Calculated properties

Formula; Space group; Case; Functional; Modulus of rigidity [GPa]; Young's modulus [GPa]
RbNa2Au3Bi2; R-3m; -; r2SCAN+rVV10; 15.1; 38.3
Hf2Mo3Ge4; P2_1/c; -; DFT (PBE); 73; 192
MgNiAl2; Cmcm; -; DFT (r2SCAN); 51; 130
ZrTiW; Imma; -; DFT (PBE); 36; 100
Ti6BiSb; Pmna; -; DFT (PBE); 21; 58
NaCa2Pd3As3; P-6m2; -; DFT (r2SCAN); 27; 70
BaBr6; C2/c; -; DFT (r2SCAN); 3; 9
LaRh3B2; P6/mmm; nonmagnetic calculation; DFT (r2SCAN); 98; 254
CsBiO2; P2_1/c; -; r2SCAN+rVV10; 13; 36
chalcopyrite lithium indium ditelluride; -; -; DFT (r2SCAN); 12; 31
Lu3Ni2CuGa3; P-62m; nonmagnetic calculation; DFT (r2SCAN); 38; 102
NbMnSi; P-62m; -; DFT (r2SCAN); 104; 255